DFT results

Al₂Pt in Fm-3m by PBEsol on rescaled r2SCAN geometries (remark: not checked against measurements) => bulk ballistic conductance per area at 300 K (along [1-10]) 0.890 ×10¹⁵ S/m²